With r2SCAN, we obtain for Ca3CuIn3Si2 (space group P-62m) an electronic DOS in a window of about ±0.2 eV centered on the Fermi energy of 0.218 states/eV per atom.
With HSE12, we obtain for the (10-10) surface of TaNbN2 (space group P-62m) (14.6 Å film) an electronic DOS in a window of about ±0.2 eV centered on the Fermi energy of 0.147 states/eV per atom.
With HSEsol, we obtain for an antimony atom occupying a selenium lattice site (Sb<sub>Se</sub>) (site 4 of 4) in BeZn<sub>3</sub>Se<sub>4</sub> (space group R3m) (1 of 16 replaced) (remark: doubtful: the run may have ended in a false, metastable or unconverged electronic or spin state) a calculated largest E<sub>g</sub> near the Fermi energy of 1.589 eV, a net spin magnetic moment per cell of 0.000 μ_B and a largest on-site spin moment of 0.000 μ_B.
With MACE-MPA-0+D3(BJ) (machine-learned potential), we obtain for ZrSn<sub>3</sub>S<sub>7</sub>Se (space group Pm) (remark: without LO-TO splitting) a highest Γ-point phonon frequency of 316 cm⁻¹.
Calculations on a neutral vacancy on the germanium sublattice (V<sub>Ge</sub>) (next to 3 Te) in Ge<sub>2</sub>Bi<sub>2</sub>STe<sub>4</sub> (space group R3m) (relative to the pure elements, supercell of 36 atoms) with mBEEF (remark: doubtful: it includes the strain energy of another functional's geometry) yield an E<sub>f</sub> of 0.51 eV.
Calculations on the (110) facet of CoVO<sub>4</sub> (space group Cmcm) (t<sub>film</sub> = 13.5 Å) with PBEsol (remark: doubtful) yield an IP of 4.54 eV.
With BLYP, we obtain for Ga substituting for Ge in Mg2GeO4 (space group Imma) (1 in 4) a net spin magnetic moment per cell of 0.999 μ_B and a largest on-site spin moment of 0.139 μ_B.
Calculations on a neutral niobium-on-tungsten antisite defect (Nb<sub>W</sub>) in ordered NbW<sub>0.5</sub>Mo<sub>1.5</sub> (space group Cmmm) (relative to the pure elements, supercell of 36 atoms) with OFR2 (remark: doubtful: it includes the strain energy of another functional's geometry) yield an E<sub>f</sub> of -0.20 eV.
With PET-OMat-S (machine-learned potential), we obtain for ordered Sn<sub>0.3125</sub>Ge<sub>0.3125</sub>Si<sub>0.375</sub> (space group Cm) a bulk modulus B of 54 GPa.
With revTPSS, we obtain for a neutral vacancy on the molybdenum sublattice (v<sub>Mo</sub>) in ZrV<sub>4</sub>Mo (space group F-43m) (relative to the pure elements, supercell of 24 atoms) (remark: doubtful: it includes the strain energy of another functional's geometry) an E<sub>f</sub> of 5.18 eV.
Calculations on a manganese atom occupying a tin lattice site (Mn<sub>Sn</sub>) in α-SnO (space group P4/nmm) (1 of 16 replaced) with r2SCAN yield an electronic DOS in a window of about ±0.4 eV centered on the Fermi energy of 0.023 states/eV per atom, a spin polarisation in the vicinity of the Fermi level of -0.07 %, a net spin magnetic moment per cell of 5 μ_B and a largest on-site spin moment of 4.224 μ_B.
With HSE06, we obtain for ordered FeIrMnAl<sub>0.25</sub>Ga<sub>0.75</sub> (space group P-43m) (remark: doubtful) an E<sub>f</sub> of -0.39 eV atom⁻¹.
Calculations on an indium atom occupying a silicon lattice site (In<sub>Si</sub>) (next to 1 Ge, 4 Si and 5 W) in W<sub>3</sub>GeSi<sub>5</sub> (space group Fmm2) (1 of 15 replaced) with HSE06 yield an electronic DOS in a window of about ±0.4 eV centered on the Fermi energy of 0.165 states/eV per atom.
Calculations on the (110) facet of Ga<sub>2</sub>AlN<sub>3</sub> (space group C222<sub>1</sub>) (t<sub>film</sub> = 4.2 Å) with r2SCAN yield a nearest-neighbor distance averaged over all atoms of 1.810 angstrom, a distance between the top and bottom atomic planes of the slab of 3.696 angstrom and a min. internuclear distance of 1.787 angstrom.
Calculations on a sheet of PdNb2S4Se2 (space group C2/m) (1 layer) with vdW-DF3-opt2 yield a cleavage energy of 0.39 J/m2.
Calculations on a titanium atom occupying a zirconium lattice site (Ti<sub>Zr</sub>) in Zr<sub>2</sub>Fe<sub>2</sub>In (space group P4/mbm) (1 of 12 replaced) with r2SCAN (remark: doubtful) yield a substitutional energy of 0.32 eV.
With PBEsol, we obtain for Ca<sub>2</sub>LaYGa<sub>4</sub>SiGe<sub>3</sub> (space group Cm) an E<sub>f</sub> of -0.62 eV atom⁻¹.
Calculations on a neutral iridium-on-nickel antisite defect (Ir<sub>Ni</sub>) in a sheet of IrNi<sub>3</sub>Se<sub>8</sub> (supercell size: 36 atoms) with r2SCAN yield an electronic DOS in a window of about ±0.4 eV centered on the Fermi energy of 0.481 states/eV per atom.
Calculations on Mg<sub>6</sub>InGa<sub>5</sub> (space group C2/m) with r2SCAN yield an electronic DOS in a window of about ±0.4 eV centered on the Fermi energy of 0.323 states/eV per atom.
With r2SCAN, we obtain for a neutral vacancy on the tantalum sublattice (V<sub>Ta</sub>) in Ta<sub>2</sub>NbMoCo<sub>12</sub> (space group C2) (relative to the pure elements, supercell of 32 atoms) an E<sub>f</sub> of 2.56 eV.
With PBEsol, we obtain for CuCoSi (space group P-62m) a cell volume per atom of 11.3 A^3/atom.
Calculations on BiGaO<sub>3</sub> (space group Pmc2<sub>1</sub>) with EV93 yield an electron effective mass m* of 0.48 m0.
Calculations on a neutral vacancy on the germanium sublattice (V<sub>Ge</sub>) (next to 4 Ge) in ordered Sn<sub>0.375</sub>Ge<sub>0.625</sub> (space group P-4m2) (Sn-rich limit, 32-atom supercell) with PBEsol yield an E<sub>f</sub> of 2.11 eV.
With HSE06, we obtain for an ultrathin sheet of TaMoS<sub>2</sub>Te<sub>2</sub> an electronic DOS in a window of about ±0.4 eV centered on the Fermi energy of 0.397 states/eV per atom.
Calculations on the (110) facet of Fr<sub>2</sub>Pd<sub>3</sub>Te<sub>4</sub> (space group Fmmm) (t<sub>film</sub> = 11.9 Å) with HSE06 yield an EA of 3.07 eV.
Calculations on the (100) facet of NaHgPS<sub>4</sub> (space group I-4) (t<sub>film</sub> = 6.3 Å) with PBEsol yield a surface energy γ of 0.12 J/m2.
With r2SCAN, we obtain for a neutral copper-on-tin antisite defect (Cu<sub>Sn</sub>) in CuInSn (space group P4/nmm) (supercell size: 24 atoms) an electronic DOS in a window of about ±0.4 eV centered on the Fermi energy of 0.362 states/eV per atom.
Calculations on CoAgCu<sub>2</sub> (space group R3m) with HSE06 yield an electronic DOS in a window of about ±0.2 eV centered on the Fermi energy of 0.312 states/eV per atom, a spin polarisation in the vicinity of the Fermi level of -27.83 % and a largest on-site spin moment of 2.169 μ_B.
With r2SCAN+SOC, we obtain for Y<sub>2</sub>ScGa<sub>9</sub> (space group P4/mmm) an electronic DOS in a window of about ±0.4 eV centered on the Fermi energy of 0.362 states/eV per atom.
With r2SCAN, we obtain for the (11-20) facet of CdAlAsSe (space group R3m) (t<sub>film</sub> = 4.1 Å) a surface energy γ of 0.45 J/m2.
Calculations on a neutral Rh vacancy (site 2 of 4) in kingstonite (Rh3S4) (space group C2/m) (42-atom cell) with PBEsol yield an electronic DOS in a window of about ±0.4 eV centered on the Fermi energy of 0.380 states/eV per atom.
Calculations on a uranium atom occupying a thorium lattice site (U<sub>Th</sub>) in ThFeH<sub>6</sub> (space group R-3m) (1 of 4 replaced) with PBEsol yield a net spin magnetic moment per cell of 1.999 μ_B and a largest on-site spin moment of 1.948 μ_B.